a freestanding (101)-oriented tetragonal ZrO₂ (P42/nmc) thin film with a thickness of 5 cation layers (Miller indices referred to a 3.6 × 3.6 × 5.2 Å cell, clean surface) was studied in one-shot HSE06 on r2SCAN+rVV10 orbitals and geometries (remark: not checked against measurements; the k-mesh can miss a band edge), where its ionisation energy (mean of both faces) equals 7.89 eV, its electron affinity (mean of both faces) equals 2.44 eV and its computed band gap (counting any surface states) equals 5.45 eV.